{"formula": "K₂HgGeTe₄", "sg": "#121", "case": "temperature: 300", "xc": "r2SCAN", "lattice contribution to the c-axis thermal conductivity at 300 K from Boltzmann transport theory at the r2SCAN level [W m-1 K-1]": 0.96}
{"formula": "Sc₂Zr₂GeO₆(BO₃)₂(112)", "sg": "#5", "xc": "r2SCAN", "surface energy per unit area [J m-2]": 1.30}
{"formula": "Ca₄ZrTi₃Si₄O₂₀(112̄)", "sg": "#2", "xc": "r2SCAN", "E_vac − E_VBM [eV]": 6.69}
{"formula": "CuTeSeI", "sg": "P21/c", "case": "temperature: 600, bands: hse06, carriers: holes, doping: 19", "xc": "strained cells' levels (r²SCAN, without spin-orbit coupling)", "deformation potential E_def of the valence band [eV]": 1.2}
{"formula": "LiBe₅(NO₂)F₁₂", "sg": "#1", "xc": "r²SCAN+rVV10", "crystallographic density D_x [g/cm^3]": 1.81, "cohesion energy [eV/atom]": 4.89}
{"formula": "LiCu₃Tc₆Te₃S₈", "sg": "#167", "xc": "r2SCAN", "heat of formation [eV/atom]": -0.59}
{"formula": "SrCaAuBi", "sg": "P4/nmm", "xc": "r²SCANh", "calculated electronic band gap [eV]": 0.84}
{"formula": "Fe₂Se₃S", "sg": "#7", "xc": "r²SCAN+rVV10", "net spin moment [μ_B/atom]": 0.00}
{"formula": "Ca₃YSi₄", "sg": "#25", "xc": "r²SCAN, with independent particles", "film extinction coefficient at 365 nm": 2.28, "refractive index n of the film at 365 nm": 2.97}
{"formula": "BaGe₂PN₅", "sg": "#19", "case": "wavelength: 205, thickness: 2000, diameter: 50, bias: 3, gap: HSE06, bands: semilocal", "xc": "a photodiode's simulation (drift-diffusion, with HSE06's gap and AMSET on r²SCAN's bands)", "photodiode f_3dB [GHz]": 5.38, "QE at 205 nm [%]": 100, "efficiency-bandwidth product [GHz]": 5.38, "saturation photocurrent density [A/cm²]": 350.9}
{"formula": "CsZn₂SiAs₃", "sg": "#131", "xc": "HSE06", "calculated electronic band gap [eV]": 0.00}
{"formula": "orthorhombic perovskite SrOsO₃", "xc": "r2SCAN", "maximum magnetic moment on an individual atom [Bohr magnetons]": 0.99, "net magnetization [T]": 0.38, "magnitude of the spin polarization at the Fermi level [%]": 93, "energy of the lowest non-ferromagnetic order relative to the ferromagnetic state [meV per magnetic atom]": 45}
{"formula": "Li2BaMo2O8", "sg": "C2/c", "xc": "HSE06", "calculated electronic band gap [eV]": 5.87}
{"formula": "LiGa₃SnP₄", "sg": "#156", "xc": "r²SCAN+rVV10", "phononic thermal conductivity κ_ph parallel to the crystallographic a axis at 300 K from the BTE at the r2SCAN level [W m-1 K-1]": 14.34, "phonon thermal conductivity along b at 300 K from r²SCAN Boltzmann transport calculations [W m-1 K-1]": 14.34, "lattice contribution to the c-axis thermal conductivity at 300 K from Boltzmann transport theory at the r2SCAN level [W m-1 K-1]": 1.74, "κ-weighted median phonon MFP (r2SCAN, BTE, 300 K) [nm]": 88.6, "average lattice thermal conductivity κ_L at 300 K without isotope scattering (Boltzmann transport equation, r2SCAN) [W m-1 K-1]": 10.53, "Γ_4ph/Γ_total of heat-carrying phonons at 300 K (r2SCAN, BTE) [%]": 12.9}
{"formula": "CsAgF₂", "sg": "#123", "xc": "r2SCAN", "crystallographic density D_x [g/cm^3]": 5.44, "energy relative to competing phases [meV/atom]": 47, "cohesion energy [eV/atom]": 3.32}
{"formula": "AgGa₂Ge₂As₅", "sg": "#5", "case": "temperature: 300, grain: 50", "xc": "Boltzmann equation in r²SCAN", "remark": "without scattering by electrons; metallic, and in good metals electrons carry most of the heat; the lattice part leaves out scattering by electrons, so may be too high", "average κ_L at 300 K (BTE, r2SCAN) [W m-1 K-1]": 7.71, "smallest principal value of the lattice thermal conductivity tensor at 300 K from the Boltzmann transport equation with r²SCAN [W m-1 K-1]": 7.55, "ratio of maximum to minimum directional lattice thermal conductivity at 300 K from the Boltzmann transport equation with the r2SCAN functional": 1.05, "isotropically averaged lattice contribution to the thermal conductivity for a crystallite size of 50 nm at 300 K (DFT, r2SCAN) [W m-1 K-1]": 2.6}